First-principles data

Compound; Space group; Theory; Result
Cu₅SrP₃; Cmcm; r2SCAN meta-GGA; "plasma frequency 3.43 eV; rms Fermi velocity 4.44 ×10⁵ m/s; resistivity times mean free path 19.9 ×10⁻¹⁶ Ω m²; lowest plasma frequency 2.21 eV; highest plasma frequency 4.32 eV; resistivity times mean free path along best axis 12.7 ×10⁻¹⁶ Ω m²"
GaTi₁₀Sb₆; P3̄1m; r2SCAN meta-GGA; energy of formation -0.59 eV per atom
InZn₃Pt₄; I4/mmm; r2SCAN meta-GGA; resistivity times mean free path along worst axis 16.3 ×10⁻¹⁶ Ω m²
LaNiIrGa2; I-4m2; r2SCAN meta-GGA; "quadrupole coupling size (Ni) 8.38 MHz; highest NQR line (Ni) 4.19 MHz; field gradient Vzz (Ga) -4.40 ×10²¹ V/m²; field gradient's asymmetry (Ga) 0.04; quadrupole coupling size (Ga) 18.2 MHz; highest NQR line (Ga) 9.10 MHz"
BiIn₈; I4/mmm; r2SCAN meta-GGA; "mean Bader charge (In) 0.03 e; mean Bader charge (Bi) -0.24 e"
CoAgFr₂F₆; Immm; r2SCAN+U; electron mass (along c) 23 m_e
Pd₄CaBa; F4̄3m; r2SCAN meta-GGA; "mean Bader basin volume (Ba) 23.1 Å³; mean Bader basin volume (Ca) 13.9 Å³; mean Bader basin volume (Pd) 21.1 Å³"
ZnNiCaSr; R3m; r2SCAN+rVV10; resistivity times mean free path along worst axis 19.2 ×10⁻¹⁶ Ω m²
MoWV₂; P4/mmm; r2SCAN meta-GGA; calculated band gap with spin-orbit coupling 0.00 eV
BaGeRuO₅; C2/c; r2SCAN meta-GGA; "electron mass (along c) 0.41 m_e; electron mass (normal to the bc plane) 2.7 m_e; electron mass (along b) 7.6 m_e"
Al₂Hf₆N; Fm3̄m; r2SCAN meta-GGA; "absorption of a small sphere in water (400 to 700 nm) 15 μm²/μm³; absorption of a small sphere in water (700 to 1350 nm) 4.8 μm²/μm³"
Be₁₇Hf₂; R3̄m; r2SCAN meta-GGA; resistivity times mean free path along worst axis 19.2 ×10⁻¹⁶ Ω m²